DFT results

RPBE//rev-vdW-DF2 run on reaction Ru(Me-amd)2(CO)2(g) + 7/2 CH3OH(g) → Ru(s) + 11/2 CO(g) + 2 N2(g) + 8 CH4(g), Me-amd: N,N'-dimethylacetamidinate (remark: this method missed its lab check, putting depositions too far uphill) finished: electronic reaction energy = -1.58 eV, reaction free energy with each gas at 1 bar (200 °C) = -9.79 eV, reaction free energy with each gas at 1 bar (300 °C) = -11.28 eV, reaction free energy with each gas at 1 bar (400 °C) = -12.75 eV
RPBE//rev-vdW-DF2 run on molybdenum film growth reaction MoO₂Cl₂(g) + 3 CH₃CH₂OH(g) → Mo(s) + 3 CH₃CHO(g) + 2 HCl(g) + 2 H₂O(g) (remark: this method missed its lab check, putting depositions too far uphill) finished: electronic reaction energy = 3.06 eV, reaction free energy with each gas at 1 bar (200 °C) = 0.55 eV, reaction free energy with each gas at 1 bar (300 °C) = 0.12 eV, reaction free energy with each gas at 1 bar (400 °C) = -0.32 eV